* VSbO5 (space group P21/m): r2SCAN+rVV10 E_form -1.89 eV per atom
* LiMg2AlS4 (space group I-4, no. 82): r2SCAN E_form -1.56 eV per atom
* LiSrBi2Br (space group I4/mmm): r2SCAN E_form -1.08 eV per atom
* Th2SiH3 (space group P-3m1, no. 164): r2SCAN E_form -0.59 eV per atom
* LaIr3B2 (space group P6/mmm, no. 191): r2SCAN+rVV10 E_form -0.70 eV per atom
* elpasolite-type Cs2AgInF6: r2SCAN E_form -2.64 eV per atom
* RbTiIO6 (space group P312): r2SCAN E_form -1.65 eV per atom
* Mg(ClO2)2 (space group Ccce, no. 68): r2SCAN+rVV10 E_form -0.72 eV per atom
* Ag2GaSe2I (space group Cc): r2SCAN+rVV10 E_form -0.37 eV per atom
* LaHgBi2 (space group P4/nmm): r2SCAN E_form -0.61 eV per atom
* Hf2Ta5Pd (space group P4/mmm): r2SCAN E_form -0.17 eV per atom
* ScAlTe (space group P4/nmm, no. 129): PBEsol E_form -0.69 eV per atom
* Li3Cu2SbO6 (space group C2/c, no. 15): r2SCAN E_form -1.57 eV per atom
* Na5Pt6Ge6 (space group Im-3m, no. 229): r2SCAN E_form -0.44 eV per atom
* RuRhSb2 (space group Pmc21): r2SCAN+rVV10 E_form -0.40 eV per atom
* BaNb4O6 (space group P4/mmm): r2SCAN E_form -2.67 eV per atom
* NaNbO2(OH)2 (space group Fdd2, no. 43): PBEsol E_form -1.95 eV per atom
* AgCrSe2 (space group R-3m, no. 166): r2SCAN E_form -0.55 eV per atom
* Mg5CuSn3 (space group P3m1, no. 156): r2SCAN E_form -0.12 eV per atom
* LiHCl2 (space group Pnnm, no. 58): r2SCAN E_form -1.31 eV per atom
* LiAgHgI4 (space group I-4, no. 82): r2SCAN+rVV10 E_form -0.60 eV per atom
* AcAlSiH (space group P3m1, no. 156): r2SCAN E_form -0.55 eV per atom
* PbBiAuF8 (space group I-4, no. 82): r2SCAN E_form -1.95 eV per atom
* Be(OH)F (space group Pmn21, no. 31): HSE06 E_form -2.32 eV per atom
* CsLiSn2O3 (space group R-3c, no. 167): r2SCAN+rVV10 E_form -1.67 eV per atom
* NiAs-type NiBi (space group P63/mmc, no. 194): PBEsol E_form -0.05 eV per atom [experiment: formation enthalpy = -7.7 kJ/mol (hexagonal, 298 K)]
* SrBi2Al2O7 (space group I4/mmm, no. 139): r2SCAN E_form -2.32 eV per atom
* Sr2BiTaO6 (space group P21/c, no. 14): HSE06 E_form -2.58 eV per atom
* AgBr5Cl4 (space group I4/m, no. 87): r2SCAN+rVV10 E_form -0.14 eV per atom
* Cd7In2Te10 (space group C2, no. 5): r2SCAN+rVV10 E_form -0.50 eV per atom
* Th2Te4O11Cl2 (space group P-1, no. 2): r2SCAN+rVV10 E_form -2.09 eV per atom
* Ag2ScGaF12 (space group P-1): r2SCAN+rVV10 E_form -2.37 eV per atom